TiV2RuO6 (R3) was studied in PBEsol, where its average volume per atom equals 9.9 Å^3/atom.